Simulation summary

Crystal, Space group, System, Functional, Result, experimental value
Sr2O(O3), "Cm, no. 8", -, HSE06, theoretical band gap Eg 4.69 eV, -
Zr2IrSn, "P2_1/c, no. 14", NM calculation, r2SCAN, heat of formation -0.78 eV atom⁻¹, -
K5Ba4Ru2Nb8O30, "P4/m, no. 83", -, r2SCAN, mean atomic volume 13.2 Å³ per atom, -
BaBiO3, "Pm-3m, no. 221", -, r2SCAN, theoretical density 7.85 g cm⁻³; energy relative to competing phases 27 meV atom⁻¹; crystal binding energy relative to isolated atoms 4.54 eV atom⁻¹; DOS at EF 0.16 per eV per atom, BaBiO3 (orthorhombic): density = 7.88 g/cm³
Y2Mn2O3Se2, "I4/mmm, no. 139", -, HSE06, theoretical band gap Eg 2.29 eV, -
Heusler Co2TiSn(331) slab, -, -, PBEsol, γ_surf 2.01 J/m², -
LuMg(NO3)5(1-11) slab, "P1, no. 1", -, r2SCAN, γ_surf 0.23 J/m², -
VTeF, "P2/m, no. 10", -, r2SCAN+rVV10, theoretical density 5.70 g cm⁻³; energy relative to competing phases 43 meV atom⁻¹; crystal binding energy relative to isolated atoms 4.53 eV atom⁻¹; DOS at EF 0.27 per eV per atom, -
Li3BaHoO4, "P2_1/m, no. 11", -, r2SCAN, theoretical density 5.16 g cm⁻³; energy relative to competing phases 65 meV atom⁻¹, -
Sr4SnTe4Se, R3m, -, HSE06+D3, heat of formation -1.71 eV atom⁻¹, -
BaMn2P2, "I4/mmm, no. 139", -, HSE06, "theoretical smallest direct band-gap energy Eg,dir 1.19 eV", -
TlYNbO2, "P1, no. 1", -, r2SCAN, mean atomic volume 18.0 Å³ per atom, -